crystal  case  theory  remark  result
CN(ads) on Al₃Sc(111), mixed Al–Sc termination  cell cross-section 1.16 nm^2  optB88-vdW//rev-vdW-DF2  not checked against measurements; lies above a mixture of thinner and denser layers in rev-vdW-DF2  mean formation energy per adsorbate at 3.4 per nm², referenced to CH₄(g), NH₃(g) and H₂(g) 1.92 eV
CN/γ-TiAl(110) (Al-terminated)  cell cross-section 1.37 nm^2  r2SCAN+rVV10//rev-vdW-DF2  not checked against measurements; the surface itself rearranges; at best metastable in rev-vdW-DF2; lies above a mixture of thinner and denser layers in rev-vdW-DF2; may be far too high, as forms that rebuild the surface were set aside; the slab's lower magnetic state isn't used  mean formation energy per adsorbate at 10.2 per nm², referenced to CH₄(g), NH₃(g) and H₂(g) 1.77 eV; mean formation energy per adsorbate at 13.9 per nm², referenced to CH₄(g), NH₃(g) and H₂(g) 1.90 eV
adlayer of iPr-amd on Ni(111)  1.32 nm² cell, iPr-amd: N,N'-diisopropylacetamidinate  RPBE//rev-vdW-DF2  not checked against measurements  mean formation energy per adsorbate at 0.8 per nm², referenced to CH₄(g), NH₃(g) and H₂(g) 9.07 eV; mean formation energy per adsorbate at 1.5 per nm², referenced to CH₄(g), NH₃(g) and H₂(g) 9.19 eV; mean formation energy per adsorbate at 2.3 per nm², referenced to CH₄(g), NH₃(g) and H₂(g) 10.72 eV
CH adlayer on the Si-terminated HfSi(210) surface (b < c < a)  cell cross-section 1.07 nm^2  optB88-vdW//rev-vdW-DF2  not checked against measurements  average formation energy per adsorbate with respect to CH₄ and H₂ gases, 11.2 adsorbates/nm² 1.56 eV
Al(CH₃) adlayer on the Mo(111) surface  cell cross-section 1.2 nm^2  r2SCAN+rVV10//rev-vdW-DF2  not checked against measurements; at best metastable in rev-vdW-DF2  integral formation energy per adsorbate at 11.6 nm⁻², Al(s)/CH₄(g)/H₂(g) references -0.52 eV; integral formation energy per adsorbate at 12.5 nm⁻², Al(s)/CH₄(g)/H₂(g) references -0.41 eV
F adatom layer on the (111) face of platinum  cell cross-section 1.29 nm^2  r2SCAN+rVV10//rev-vdW-DF2  at best metastable in rev-vdW-DF2; may be far too high, as forms that rebuild the surface were set aside  integral formation energy per adsorbate at 19.4 nm⁻², referred to gaseous F₂ -1.37 eV
N adlayer on the Si-terminated NiSi₂(111) surface  cell cross-section 1.15 nm^2  rev-vdW-DF2  not checked against measurements; the surface itself rearranges; may be far too high, as forms that rebuild the surface were set aside  integral formation energy per adsorbate at 9.5 nm⁻², referred to gaseous N₂ -0.23 eV
SiH adlayer on the Si-terminated IrSi(011) surface (axes b < a < c)  cell cross-section 1.57 nm^2  optB88-vdW//rev-vdW-DF2  not checked against measurements; at best metastable in rev-vdW-DF2  average formation energy per adsorbate with respect to SiH₄ and H₂ gases, 5.1 adsorbates/nm² -1.05 eV; average formation energy per adsorbate with respect to SiH₄ and H₂ gases, 10.2 adsorbates/nm² -0.55 eV
F-covered TiN(100) surface with N/Ti termination (atomic F adlayer)  cell cross-section 1.07 nm^2  optB88-vdW//rev-vdW-DF2  not checked against measurements  integral formation energy per adsorbate at 0.9 nm⁻², referred to gaseous F₂ -4.45 eV; integral formation energy per adsorbate at 3.7 nm⁻², referred to gaseous F₂ -4.36 eV; integral formation energy per adsorbate at 5.6 nm⁻², referred to gaseous F₂ -4.29 eV; integral formation energy per adsorbate at 7.5 nm⁻², referred to gaseous F₂ -4.20 eV; integral formation energy per adsorbate at 9.3 nm⁻², referred to gaseous F₂ -4.14 eV; integral formation energy per adsorbate at 11.2 nm⁻², referred to gaseous F₂ -4.11 eV
(CH₃)₃CN/TaSi₂(101̄2) adlayer system with Si termination  cell cross-section 2.04 nm^2  optB88-vdW//rev-vdW-DF2  not checked against measurements  mean formation energy per adsorbate at 3.9 per nm², referenced to CH₄(g), NH₃(g) and H₂(g) 2.01 eV
Al adatom layer on Al-terminated Al₃Ta(110)  cell cross-section 1.4 nm^2  r2SCAN+rVV10//rev-vdW-DF2  not checked against measurements; lies above a mixture of thinner and denser layers in rev-vdW-DF2  average formation energy per adsorbate at a coverage of 15.1 nm⁻², relative to bulk Al 0.05 eV
Br/MoSi₂(110) (atomic adlayer, tetragonal substrate, Mo/Si termination)  cell cross-section 1.25 nm^2  rev-vdW-DF2  not checked against measurements  integral formation energy per adsorbate at 0.8 nm⁻², referred to gaseous Br₂ -2.06 eV; integral formation energy per adsorbate at 3.2 nm⁻², referred to gaseous Br₂ -1.99 eV; integral formation energy per adsorbate at 5.6 nm⁻², referred to gaseous Br₂ -1.94 eV; integral formation energy per adsorbate at 6.4 nm⁻², referred to gaseous Br₂ -1.83 eV; integral formation energy per adsorbate at 7.2 nm⁻², referred to gaseous Br₂ -1.72 eV
adlayer of iPr-amd on Co/Si-terminated CoSi2(110)  1.62 nm² cell, iPr-amd: N,N'-diisopropylacetamidinate  r2SCAN+rVV10//rev-vdW-DF2  not checked against measurements; a forced packing, past saturation  mean formation energy per adsorbate at 2.5 per nm², referenced to CH₄(g), NH₃(g) and H₂(g) 7.00 eV
C adlayer on the Al-terminated Al₃Ti(110) surface  cell cross-section 1.4 nm^2  RPBE//rev-vdW-DF2  not checked against measurements  average formation energy per adsorbate with respect to CH₄ and H₂ gases, 0.7 adsorbates/nm² 2.52 eV
(CH₃)₃CN/NbSi₂(101̄2) adlayer system with Si termination  cell cross-section 1.53 nm^2  optB88-vdW//rev-vdW-DF2  not checked against measurements; the surface itself rearranges; at best metastable in rev-vdW-DF2; may be far too high, as forms that rebuild the surface were set aside  mean formation energy per adsorbate at 5.2 per nm², referenced to CH₄(g), NH₃(g) and H₂(g) 3.46 eV
adlayer of TiCp on Si-terminated C54-TiSi2(111)  cell cross-section 1.36 nm^2  optB88-vdW//rev-vdW-DF2  not checked against measurements  integral formation energy per adsorbate at 0.7 nm⁻², Ti(s)/CH₄(g)/H₂(g) references 3.07 eV; integral formation energy per adsorbate at 1.5 nm⁻², Ti(s)/CH₄(g)/H₂(g) references 3.05 eV; integral formation energy per adsorbate at 2.2 nm⁻², Ti(s)/CH₄(g)/H₂(g) references 3.12 eV; integral formation energy per adsorbate at 2.9 nm⁻², Ti(s)/CH₄(g)/H₂(g) references 3.14 eV; integral formation energy per adsorbate at 4.4 nm⁻², Ti(s)/CH₄(g)/H₂(g) references 4.07 eV